Simulation summary

| Formula | Symmetry | Theory | Atomic volume [Å³/atom] |
|---|---|---|---|
| Ca2AuAs (calcium gold arsenide) | Fm-3m | DFT (PBEsol) | 22.8 |